## Sc2NiPd (space group P4/mmm, no. 123)
MACE-MPA-0 (machine-learned potential) results
average volume per atom: 17.0 Å^3/atom